hybrid DFT (HSE06) predicts that Sn2GeSe6 in R-3 has a calculated band gap Eg of 0.8 eV.

DFT (PBE) gives the (11-20) surface of SnSiC2 in P63mc (6.7 Å film) a calculated band gap Eg of 0.6 eV.